Computed values

| Compound | Symmetry | Theory | Volume per atom [Å³ per atom] |
|---|---|---|---|
| WAu3 | Pmmn | HSE03 | 16.8 |
| NdPd2Ge2 | I4/mmm | DFT-r2SCAN | 19.0 |